At the r2SCAN level, the (110) surface of Pd4ZnAl3 (P4/mmm) shows a surface energy γ of 1.4 J m⁻².